With r2SCAN+rVV10, we obtain for the band of the Si-Ge stretch of GeH3 bonded to Si (mixed with the motion of the slab's own bonds; one mode per cell) at the reacting site after the step GeH4(g) → GeH3* + H* (at two neighbouring top atoms (bare Si and bare Si)) on otherwise hydrogen-terminated Si(111) surface (computational cell 1.2 nm² in area) (remark: not checked against measurements; this method's intensities are noisy on Si and Ge, and weak ones by twofold or more; the product may have lower forms; less sure, as it couples to atoms that were held) an infrared intensity (per cell, field normal to the surface) of 0.1 km/mol.